Calculated properties

wurtzite AlN (space group P63mc), Zn on Al's site next to a vacancy of Al, charge 0, spin 1, about Cs symmetry, nucleus: Al with 4 N at 1.87 to 1.88 Å, 3.82 Å from the atom with the most spin, mean of 2 alike; PBEsol on HSE06 geometries (remark: the ground state is unsure; may be spin-contaminated; the isotropic part lacks core polarization); isotropic ²⁷Al hyperfine coupling a -11.5 MHz; axial ²⁷Al hyperfine coupling b (A∥ = a + 2b) 0.53 MHz
alpha-aluminum(III) oxide, hydrogen-hafnium pair (H_i–Hf_Al), charge +1, spin 1/2, about C1 symmetry, nucleus: Al with 6 O at 1.84 to 2.01 Å, 3.49 Å from the atom with the most spin; DD-PBE0 on HSE06 geometries (remark: this charge is never the stable one; the isotropic part lacks core polarization); isotropic ²⁷Al hyperfine coupling a 4.89 MHz; axial ²⁷Al hyperfine coupling b (A∥ = a + 2b) 0.99 MHz